First-principles data

| Compound | Space group | System | Functional | Result |
|---|---|---|---|---|
| Ti2Cr | #63 | uniaxial strain ∥ [010]: -2.4% | r2SCAN meta-GGA | largest Ti–ligand distance in the first coordination shell 3.092 Å; mean lateral strain ε_lat 0.790 % |
| TiRh5 | Cmmm | - | r2SCAN meta-GGA | largest Ti–ligand distance in the first coordination shell 2.709 Å |